First-principles data

## Ir3AlB in R-3m, No. 166
DFT (PBEsol) results
calculated band gap: 0.00 eV

## BeCu2GeO4 in I-4, No. 82
SevenNet-0 (machine-learned potential) results
formation energy: -1.35 eV per atom

## C7H8S in P2_1, No. 4
rVV10 results
mean electron effective mass: 1.39 electron masses

## Cu2CrGeSe4 in I-42m, No. 121
MS-B86bl results
net magnetic moment: 0.50 μB per atom

## UAuSb2 in P4/nmm, No. 129, (001)-plane biaxial strain: +1%
DFT (PBEsol) results
volume: 23.0 Å³ per atom

## Nb2MoO6 in P-31c, No. 163
r2SCAN meta-GGA results
density: 6.162 g/cm³
mean distance to the nearest neighbour: 2.010 Å
lattice constant a: 4.972 Å
lattice constant c: 9.511 Å

## C14H4S12 in P-1, No. 2, P = 2 GPa
DD-r2SCANH results
calculated smallest direct gap: 2.344 eV

## iron digermanide in I4/mcm, No. 140, uniaxially strained by +3% along [100]
MACE-MPA-0 (machine-learned potential) results
volume: 14.9 Å³ per atom